Calculated properties

cubic GaOsFeNb (F-43m); DFT (r2SCAN); formation energy: -0.2 eV per atom
Tm4PbPo4 (C2/m, #12); r2SCAN+rVV10; formation energy: -1.2 eV per atom
trigonal AgPd$_{10}$Mg$_6$ (P-31m); DFT (r2SCAN); formation energy: -0.5 eV per atom
monoclinic Au$_5$Si (Cm); DFT (r2SCAN); formation energy: 0.1 eV per atom